Computed values

r2SCAN+D3(BJ) gives Hg2I4BrCl (P1) an average volume per atom of 37.7 Å^3/atom.
DFT-PBEsol predicts that In₃Al₃N₂Sb₄ (P3m1) has an average volume per atom of 24.7 Å^3/atom.
DFT-PBEsol gives Zr4AuCu (Cmmm) an average volume per atom of 19.7 Å^3/atom.
PET-OMat-S (machine-learned potential) predicts that Sr₂Ru₂NiIrAs₄ (C222) (-1.2% equibiaxial strain in (010)) has an average volume per atom of 19.9 Å^3/atom.
TM predicts that NbCoPtSi2 (I-4m2) has an average volume per atom of 13.8 Å^3/atom.
optB88-vdW predicts that PtNi₂Ga (P4/mmm) has an average volume per atom of 13.0 Å^3/atom.
r2SCAN+D3(BJ) gives In₃As₂ (R-3m) an average volume per atom of 23.8 Å^3/atom.
PET-OMAD-S (machine-learned potential) gives MgCdSTe (R3m) an average volume per atom of 28.3 Å^3/atom.
PET-MAD-S 1.6+D3(BJ) (machine-learned potential) gives SrHfO₃ (Cmcm) (+1% equibiaxial strain in (001)) an average volume per atom of 13.7 Å^3/atom.
DFT-PBEsol gives CdSnSTe (Cm) an average volume per atom of 30.1 Å^3/atom.
r2SCAN+SOC gives Ca₂Ag₅AuGa₄ (Immm) an average volume per atom of 19.4 Å^3/atom.
DFT-r2SCAN gives Mg₂Cd₂S₃Te (R3m) an average volume per atom of 26.6 Å^3/atom.
DFT-PBEsol predicts that CeSnO₄ (P4/mmm) has an average volume per atom of 12.2 Å^3/atom.
DFT-HSE06 predicts that PtAuAgIn (P4₂/mmc) has an average volume per atom of 17.5 Å^3/atom.
DFT-r2SCAN predicts that HfZrCo2Zn (Imm2) has an average volume per atom of 15.4 Å^3/atom.
BLYP gives WRu₅Al₄ (P4/mmm) an average volume per atom of 14.6 Å^3/atom.